Calculated properties

Task: estimate the LAK on r²SCAN geometries result for an O atom (bonded to 1 In and 2 Ga; 3.04 Å from the defect) at interstitial H (charge -1; as a hydroxyl; nearest metals Ga at 2.4 Å, Ga at 2.6 Å, Zn at 2.9 Å, In at 2.9 Å and Zn at 3.0 Å) in am-InGaZnO4 (remark: such values missed their lab check; a learned potential made the glass; it may ionize in a larger cell; metals trap two of the electrons, and in HSE06 such forms are almost never as stable as charge +1; includes a lasting rearrangement of the glass).
Answer: NQCC C_Q for ¹⁷O 4.78 MHz